[WC] NiCo3 (space group P4/nmm) (remark: doubtful: it includes the strain energy of another functional's geometry): energy of formation = 0.01 eV/atom
[DFT (PBEsol)] calcium manganese chloride (CaMnCl5) (space group C2/c, #15): energy of formation = -1.55 eV/atom
[vdW-DF2] KGaGeO4 (space group I-4), I-4 order with 33% unlike pairs (remark: doubtful: it includes the strain energy of another functional's geometry): energy of formation = -1.87 eV/atom
[DFT (r2SCAN)] HgCu2SiTe3S (space group Pc, #7): energy of formation = -0.22 eV/atom
[rev-vdW-DF2] GeBiSbTe4 (space group P2_1/m, #11): energy of formation = -0.15 eV/atom
[r²SCAN-L] Ba2Mg6Si2Ge (space group Cm) (remark: doubtful: it includes the strain energy of another functional's geometry): energy of formation = -0.31 eV/atom
[hybrid DFT (HSE06)] TaMnAu6 (space group C2/m): energy of formation = -0.11 eV/atom
[DFT (PBEsol)] TiNbNiAl5 intermetallic (space group P2, #3): energy of formation = -0.34 eV/atom
[rev-vdW-DF2] palladium tin selenide (PdSnSe3) (space group C2/m, #12): energy of formation = -0.28 eV/atom
[r²SCAN+rVV10] Co2ClI5 (space group Amm2): energy of formation = -0.50 eV/atom
[MS0] MgHf4N2Te (space group P-6m2, #187): energy of formation = -0.94 eV/atom
[AM05] VPdSi (space group Pnma) (remark: doubtful: it includes the strain energy of another functional's geometry): energy of formation = -0.58 eV/atom
[SCAN] strontium yttrium telluride (SrY2Te4) (space group P2/m, #10): energy of formation = -1.71 eV/atom
[DFT-LDA] Pt4Au3 (space group R3) (remark: doubtful: it includes the strain energy of another functional's geometry): energy of formation = 0.08 eV/atom
[hybrid DFT (HSE06)] HgCu2SiSeTe3 (space group Cc, #9) (remark: doubtful: it includes the strain energy of another functional's geometry): energy of formation = -0.16 eV/atom
[LAK] SnPb2SSe2 (space group Imm2, #44) (remark: doubtful: it includes the strain energy of another functional's geometry): energy of formation = -0.58 eV/atom
[hybrid DFT (HSE06)] YMn3In9 (space group C2/m) (remark: doubtful: it includes the strain energy of another functional's geometry): energy of formation = 0.00 eV/atom
[DFT (PBEsol)] Ga2AlIn3As3Sb3 (space group P31m, #157): energy of formation = -0.16 eV/atom
[SevenNet-l3i5 (machine-learned potential)] ordered SrSi0.25Ge0.75 (space group Cm, #8): energy of formation = -0.59 eV/atom
[rVV10] vanadium tin platinum selenide (V2SnPt2Se10) (space group Cm, #8): energy of formation = -0.43 eV/atom
[DFT (r2SCAN)] CrPt2Cd (space group P4/mmm): energy of formation = -0.40 eV/atom
[hybrid DFT (HSE06)] Be3Mg4S6Se (space group R3m, #160): energy of formation = -1.23 eV/atom
[vdW-DF-C09] Pt2VNiGe2 (space group P-4m2) (remark: doubtful: it includes the strain energy of another functional's geometry): energy of formation = -0.21 eV/atom
[RPA@r²SCAN] SiO2 (space group I41/amd): energy of formation = -2.87 eV/atom; vs lab value: SiO2 (alpha, P3121): formation enthalpy = -910.94 kJ/mol (298 K)
[rev-vdW-DF2] aluminum hydride (Al5H9) (space group I4mm, #107): energy of formation = 0.21 eV/atom
[DFT (r2SCAN)] strontium platinum hydride (Sr2PtH4) (space group I4/mmm, #139): energy of formation = -0.70 eV/atom
[BEEF-vdW] lead cadmium sulfide (PbCdS2) (space group P4/mmm, #123): energy of formation = -0.54 eV/atom
[hybrid DFT (HSE06)] MgSr intermetallic (space group Pm-3m, #221): energy of formation = -0.05 eV/atom
[PET-OMAD-S (machine-learned potential)] Cd4HgS4Te (space group Imm2): energy of formation = -0.47 eV/atom
[MS0] ZrS (space group P63/mmc): energy of formation = -1.64 eV/atom
[DFT (PBEsol)] FeAg8 intermetallic (space group I4/mmm, #139): energy of formation = 0.16 eV/atom
[DFT (r2SCAN)] TcAuF6 (space group R-3): energy of formation = -1.72 eV/atom